{"formula": "orthorhombic BaPd2Ga", "sg": "Pmmn", "xc": "r²SCAN+SOC", "density of states N(E) averaged over approximately E_F ± 0.2 eV [states/eV per atom]": 0.353}
{"formula": "monoclinic Zr8N2O (010) surface", "sg": "C2/m", "case": "11.5 Å film", "xc": "r²SCAN+rVV10", "density of states N(E) averaged over approximately E_F ± 0.2 eV [states/eV per atom]": 0.712}
{"formula": "tetragonal FeIr2Pt (100) surface", "sg": "I-4m2", "case": "7.6 Å film", "xc": "r²SCAN", "density of states N(E) averaged over approximately E_F ± 0.2 eV [states/eV per atom]": 0.826, "spin polarization near the Fermi level [%]": -9.02, "maximum local spin moment [μB]": 3.304}
{"formula": "trigonal Y3Sb2S (10-10) surface", "sg": "P-3m1", "case": "7.2 Å film", "xc": "HSE03", "density of states N(E) averaged over approximately E_F ± 0.2 eV [states/eV per atom]": 0.637}
{"formula": "Ge3Te4", "case": "thin (001)-oriented layer, about 12 Å thick", "xc": "TM", "density of states N(E) averaged over approximately E_F ± 0.2 eV [states/eV per atom]": 0.336}
{"formula": "rhombohedral BaCa2Mg2In2 (11-20) surface", "sg": "R-3m", "case": "10.2 Å film", "xc": "r²SCAN", "density of states N(E) averaged over approximately E_F ± 0.2 eV [states/eV per atom]": 0.576}
{"formula": "monoclinic PdAuAg", "sg": "C2", "xc": "optB88-vdW", "density of states N(E) averaged over approximately E_F ± 0.2 eV [states/eV per atom]": 0.326}
{"formula": "orthorhombic YNiIn2", "sg": "Cmcm", "xc": "HSE", "density of states N(E) averaged over approximately E_F ± 0.2 eV [states/eV per atom]": 0.384}
{"formula": "orthorhombic VW5Mo6 (001) surface", "sg": "Immm", "case": "13.3 Å film", "xc": "HSE", "density of states N(E) averaged over approximately E_F ± 0.2 eV [states/eV per atom]": 0.496}
{"formula": "Ti2Rh3Cu", "case": "(10-10) film, about 7 Å thick ({211} on the underlying cubic axes), with Mn for the outermost Cu", "xc": "r²SCAN", "density of states N(E) averaged over approximately E_F ± 0.2 eV [states/eV per atom]": 0.718, "spin polarization near the Fermi level [%]": -10.35, "maximum local spin moment [μB]": 4.309}
{"formula": "trigonal PtAg2 (10-11) surface", "sg": "P-3m1", "case": "4.6 Å film", "xc": "r²SCAN", "density of states N(E) averaged over approximately E_F ± 0.2 eV [states/eV per atom]": 0.447}
{"formula": "orthorhombic Ti2VSi3", "sg": "Amm2", "xc": "GGA-PBEsol", "density of states N(E) averaged over approximately E_F ± 0.2 eV [states/eV per atom]": 0.654, "Hill-averaged shear modulus G_H [GPa]": 86.42, "Young's modulus (Voigt–Reuss–Hill average) [GPa]": 219.8, "isotropic Poisson ratio (VRH)": 0.272, "longitudinal sound velocity v_l (polycrystalline) [km s⁻¹]": 7.673, "polycrystalline shear wave velocity [km s⁻¹]": 4.295}